Simulation summary

Formula & Symmetry & Theory & Electronic density of states near the Fermi level (within about 0.2 eV) [states/eV per atom] & Fermi-surface average of vF [10⁵ m/s] \\
\hline
CsCl-type InRh & No. 221 & vdW-DF-C09 & 0.581 & 3.990 \\
AlFe₂Si & No. 225 & LDA & 0.735 & 3.360 \\